DFT results

crystal & symmetry & theory & remark & result & experiment \\
\hline
Zn$_{2}$SSe & #36 & r²SCAN & - & density 4.753 g/cm³; mean distance to the nearest neighbour 2.365 Å & - \\
LiBrF6 & R-3m & PBEsol & - & density 2.459 g/cm³; mean distance to the nearest neighbour 1.919 Å; lattice constant a 9.251 Å; lattice constant c 5.489 Å; mean distance from the Li site to its 12 nearest neighbours 2.821 Å & - \\
1T-molybdenum diselenide & - & r2SCAN+D3(BJ) & - & density 6.912 g/cm³; mean distance to the nearest neighbour 2.543 Å; lattice constant a 3.302 Å; lattice constant c 6.458 Å; mean distance from the Mo site to its 6 nearest neighbours 2.543 Å & MoSe2 (P63/mmc): density 6.9 g/cm³ \\
Pb2ZnGe2O7 & P-421m & r²SCAN & - & density 6.681 g/cm³; mean distance to the nearest neighbour 1.869 Å; lattice constant a 8.223 Å; lattice constant c 5.419 Å; mean distance from the Pb site to its 8 nearest neighbours 2.760 Å & - \\
MnAsSiO & Pmma & PBEsol & not the ground state & density 5.311 g/cm³; mean distance to the nearest neighbour 2.086 Å; lattice constant a 5.241 Å; lattice constant b 3.788 Å; lattice constant c 5.479 Å; mean distance from the Mn site to its 2 nearest neighbours 2.001 Å & - \\
NaCl-type molybdenum mononitride & - & PBEsol & - & density 9.246 g/cm³; mean distance to the nearest neighbour 2.145 Å; lattice constant a 4.291 Å; mean distance from the Mo site to its 6 nearest neighbours 2.145 Å & MoN (B1, Fm-3m): a = 4.24 Å (film, after annealing at 6 GPa and 1200 C, minority phase, X-ray diffraction); MoN (hexagonal): density 9.18 g/cm³ (theoretical (full) density) \\
GeSc$_{2}$S$_{4}$ & #69 & r²SCAN & - & density 3.429 g/cm³; mean distance to the nearest neighbour 2.570 Å & - \\
LiNaBi$_{2}$S$_{4}$ & #10 & PBEsol & - & density 5.386 g/cm³; mean distance to the nearest neighbour 2.797 Å; lattice constant a 6.874 Å; lattice constant b 3.978 Å; lattice constant c 6.889 Å; β of the conventional cell 109.5 ° & - \\